Calculated properties

formula  symmetry  case  functional  remark  result
RhAu₇  Fm3̄m  Ag_{Au} (next to 12 Au), site fraction 1/28  r2SCAN  -  lattice constant a 8.162 Å; average distance from the dopant site to its 12 nearest neighbors 2.879 Å; ΔV/V (per-atom volumes) -0.079 %
AcOH  F-43m  -  HSE06  -  calculated widest gap in the density of states around E_F 4.949 eV; calculated energy of the lowest unoccupied state relative to the highest occupied state 4.949 eV
LiCu₂AgCl₄  I4̄  -  HSE06  -  density ρ 3.620 g cm⁻³; average nearest-neighbor distance 2.396 Å; lattice constant a 5.628 Å; lattice parameter c 11.12 Å; average bond length from Ag to its 4 closest atoms 2.600 Å; average bond length from Cu to its 4 closest atoms 2.365 Å
beta1-Ni₃Si  -  Rh_{Ni}, site fraction 1/24  r2SCAN+rVV10  -  DOS within ~0.4 eV of E_F 0.635 states/eV per atom
Ti₅Zn₂Ga₅  C2/m  V_{Zn}[0], supercell size: 36 atoms  r2SCAN  -  DOS within ~0.4 eV of E_F 0.603 states/eV per atom
Ba2Ag4SnGe3  P-4m2  neutral Ag vacancy (site 2 of 3), 40-atom cell, from the pure elements  rVV10  doubtful: it includes the strain energy of another functional's geometry  E_form 0.9 eV
Pt₈AgAu  P2/m  -  HSE06  -  cell volume per atom 16 A^3/atom
(101̄0) Y₄Zn₃Al surface  R3̄m  7.2 Å thin film  HSE06  doubtful: it includes the strain energy of another functional's geometry  specific surface energy 1.3 J/m²
WMoGeSi3  P4mm  neutral Mo-on-W antisite, 24-atom cell  r2SCAN  -  mean radial displacement of the defect's first coordination shell (positive outward) -0.001 Å; maximum host-atom displacement 0.003 Å
(101) MgYSc₄ surface  P4/mmm  9.6 Å thin film  HSE06  -  calculated band gap 0.0 eV
HfZrVS6  R3  sheet, 2 layers  r2SCAN+D3(BJ)  -  WF 6.3 eV
Mg₂Rh₄SnGe  P4/mmm  Ge_{Mg}[0] (14-fold site), supercell size: 32 atoms  HISS  -  DOS within ~0.4 eV of E_F 0.318 states/eV per atom